Computed values

Compound, System, Functional, Remark, Result
gas-phase dissociative ionization e⁻ + IrMeF2 → IrF2 + CH3⁺ + 2 e⁻, -, ωB97M-V//ωB97X-D3(BJ), not checked against measurements, thermochemical threshold at 0 K 12.09 eV
Mo(100) substrate with a pseudomorphic Ru coating, -, rev-vdW-DF2, the same calculation in r2SCAN+rVV10 missed its lab check on wetting, "wetting energy per atom for monolayer 1 (relative to unstrained bulk metal, negative if wetting is favorable) -0.41 eV; incremental formation energy per atom of layer 2 vs. unstrained bulk metal 0.91 eV; incremental formation energy per atom of layer 3 vs. unstrained bulk metal 0.51 eV; first-monolayer wetting energy per unit area relative to the bulk metal (negative = wetting) -0.66 J m⁻²; monolayer binding energy per adatom, relative to atoms in vacuum, for the first ML (> 0 if bound) 7.57 eV; energy per atom for the first ML to go subsurface, under the outermost substrate layer 0.81 eV"
clean C54 TiSi₂(001) surface, "surface Ti atom (bonded to H and 8 Si, and to C and In of the adsorbate; level with the adsorbate-free surface's top heavy atom) beside reacted InMe3 (split into C2H6In (on Si and Ti) and CH3 (on Si)), surface coverage 0.64 nm⁻²", RPBE ΔSCF on r2SCAN+rVV10 geometries, "its lab check passed, but had no case like this; the thin slab distorts; the surface is metastable, as it has a lower form; its calibration, in a metal, may not carry over; other products may be lower", Ti 2p3/2 XPS peak position on a Fermi-referenced binding-energy scale calibrated with one measured line 454.02 eV
the Σ87 (11 -7 2)[11-2] symmetric tilt grain boundary in bcc Mo, -, RPBE, the same calculation in r2SCAN missed its lab check, "grain-boundary energy, γGB 1.981 J m⁻²"
"Hf₀.₅Zr₀.₅O₂ with the monoclinic P21/c structure, Mn acceptors on 9.38% of the cation sublattice, O-site vacancies (4.69%) providing charge compensation", "stress-free, Zr₁₅Hf₁₄Mn₃O₆₁ SQS supercell, one configuration", HSE06 on r2SCAN+rVV10 geometries, not checked against measurements, relative energy with respect to the ferroelectric Pca2_1 phase -56.6 meV per formula unit
clean CoSi₂(111) with the surface stacking sequence Si/Co/Si, "surface Co atom (bonded to 7 Si, and to C of the adsorbate; 0.6 Å below the adsorbate-free surface's top heavy atom) beside intact adsorbed COS, surface coverage 0.91 nm⁻²", RPBE ΔSCF on r2SCAN+rVV10 geometries, "its lab check passed, but had no case like this; its calibration, in a metal, may not carry over; at best metastable, as a reacted form is lower", Co 2p3/2 XPS peak position on a Fermi-referenced binding-energy scale calibrated with one measured line 778.93 eV
chlorine at the coincidence-lattice interface of iridium (111) with the oxygen-terminated (0001) face of α-quartz SiO₂, "area per solute 0.83 nm², supercell with 13:4 surface cells, rotation angle 13.9°, in-plane strains in SiO₂ of -0.4% and -0.4%", RPBE, "the same calculation in r2SCAN missed its lab check; an idealized interface, with no sites tried inside the SiO2; the partner has distorted; the fracture surfaces are metastable; the bare oxygen-rich face may have a lower form", "change in Griffith work of interfacial separation per solute atom (Rice-Wang, negative if embrittling), solute on the iridium fracture surface -1.97 eV"
4H-SiC, "arsenic–magnesium defect pair (As_Si–Mg_Si), 4H polytype, charge +1, Cs symmetry, atom: the defect's Mg, with 4 C as neighbours", DFT (r2SCAN), -, largest principal self-force constant with all other atoms frozen 12.4 eV/Å²; middle eigenvalue of the on-site force-constant matrix with all other atoms held fixed 10.9 eV/Å²; smallest eigenvalue of the on-site force-constant matrix with all other atoms held fixed 9.83 eV/Å²
m-HfO₂, "interstitial nitrogen, charge +2, spin 1/2, about C1 symmetry, nucleus: Hf with 7 O at 2.02 to 2.24 Å and 1 N at 2.59 Å, 2.59 Å from the atom with the most spin", DD-PBE0 on HSE06 geometries, the isotropic part lacks core polarization, ¹⁷⁷Hf isotropic hyperfine parameter a_iso 11.8 MHz; ¹⁷⁷Hf dipolar HFC A_dip (A∥ = A_iso + 2A_dip) 0.85 MHz
a-In-Ga-O (cation ratio In:Ga = 1:5), "O atom (bonded to 3 Ga; 2.79 Å from the defect) at interstitial H (charge -1; as H on metal; nearest metals Ga at 1.6 Å, In at 2.5 Å, Ga at 3.0 Å, Ga at 3.2 Å and Ga at 3.5 Å)", HSE06 on r2SCAN geometries, such values missed their lab check; a learned potential made the glass; usually not the lowest form at this charge, C_Q (e²qQ/h) of ¹⁷O 5.85 MHz
dissociative electron attachment to gas-phase SOBr₂ yielding SBr₂⁻ + O, -, r2SCAN-D4//ωB97X-D3(BJ), not checked against measurements, thermochemical threshold at 0 K 2.10 eV
"H-passivated GaN(0001), except at the reaction site", "reaction GaCH3(g) + NH2* → NH(GaH(CH3))* (insertion in a surface bond) at a surface Ga atom, three out of four top-layer atoms carry H, as does an Ga next to the site, 1.05 nm² simulation cell", transition-state theory on ωB97M-V//r2SCAN+rVV10, not checked against measurements; a higher saddle may lie on the way; the surface rearranged as it relaxed, "log10 of the reaction rate per free site in s⁻¹ from the gas at 1 Torr and 1100 °C 1.6; log₁₀ of the first-order rate constant for reaction from the adsorbed state, in s⁻¹, at 700 °C -1.4; log₁₀ of the first-order rate constant for reaction from the adsorbed state, in s⁻¹, at 900 °C 1.0; log₁₀ of the first-order rate constant for reaction from the adsorbed state, in s⁻¹, at 1100 °C 2.7"